Computed values

When a 2D form of InTe is calculated with LDA, the ionization potential is 5.61 eV.
We ran PBEsol on the (110) face of Ca2CdSb2 (space group Pnma) (7.7 Å thick film) and found that its ionization potential is 3.78 eV.
We ran r2SCAN on the (001) face of Pb5SSe2Te2 (space group Immm) (11.0 Å thick film) and found that its ionization potential is 4.34 eV.
When the (100) face of MgCd2S3 (space group Cmc2_1) (6.1 Å thick film) is calculated with HSE06, the ionization potential is 6.84 eV.
We ran LAK on the (010) surface of Hg2SeTe (space group Pmn21) (9.0 Å film) and found that its ionization potential is 5.12 eV.
When the (010) face of Ca5ZnO6 (space group C2/m) (5.0 Å thick film) is calculated with HISS, the ionization potential is 3.97 eV.
We ran mBEEF on the (11-20) surface of HgZn4S2Te3 (space group R3m) (8.3 Å film) and found that its ionization potential is 5.65 eV.
When the (100) surface of CsAgCdTe2 (space group I-4m2) (9.1 Å film) is calculated with HSE06, the ionization potential is 4.75 eV.
We ran HSE06 on the point defect Be_B in a sheet of UB2O6 (sublattice concentration 1/6) and found that its ionization potential is 9.09 eV.
We ran mBEEF on the (110) face of RhNbO4 (space group I4_1md) (11.9 Å thick film) and found that its ionization potential is 7.02 eV.
When the (010) face of Mg5CdS6 (space group C2/m) (11.1 Å thick film) is calculated with LDA, the ionization potential is 5.21 eV.
We ran r2SCAN on a 2D form of UO2F2 (space group R-3m) (thickness of 3 layers) and found that its ionization potential is 9.14 eV.
We ran HISS on the (001) face of SrSnS2 (space group P2_1/m) (11.8 Å thick film) and found that its ionization potential is 2.92 eV.
We ran PBEsol+SOC on the (001) face of K2Pd3Te4 (space group Fmmm) (13.5 Å thick film) and found that its ionization potential is 3.46 eV.
When the (10-10) face of NaSrBi (space group P-62m) (21.6 Å thick film) is calculated with WC, the ionization potential is 2.43 eV.
When a 2D form of Pt3S2TeSe3 is calculated with LDA (remark: doubtful), the ionization potential is 5.74 eV.
When the (010) surface of Mg2CdSe3 (space group Cc) (19.0 Å film) is calculated with PBEsol, the ionization potential is 6.17 eV.
We ran r2SCAN on the (10-10) face of Cs4RbCuSb2 (space group R-3m) (9.1 Å thick film) and found that its ionization potential is 1.41 eV.
When the (010) face of double perovskite Sr2ScSbO6 (space group P2_1/c) (11.4 Å thick film) is calculated with HSE06, the ionization potential is 6.99 eV.
When the point defect S_P⁰ in a sheet of CaPS3 (40-site supercell) is calculated with r2SCAN (remark: doubtful), the ionization potential is 5.60 eV.
We ran LDA on a 2D form of MgPbBr4 (space group P2/m) (thickness of 2 layers) and found that its ionization potential is 6.81 eV.
We ran r2SCAN+D3(BJ)-ATM on the point defect Vac_Se⁰ (site 2 of 3) in a sheet of WMoSSe3 (36-site supercell) (remark: doubtful) and found that its ionization potential is 5.72 eV.
We ran HISS on the (11-20) face of KNaPH (space group P3m1) (9.9 Å thick film) and found that its ionization potential is 3.50 eV.
When the (100) face of Rb2UO4 (space group I4/mmm) (10.8 Å thick film) is calculated with r2SCAN, the ionization potential is 3.50 eV.